Q: What does GAM give for In4BiSb3 in P-43m?
A: The excess enthalpy over a mechanical mixture of F-43m InSb and F-43m InBi is 6.413 meV per atom.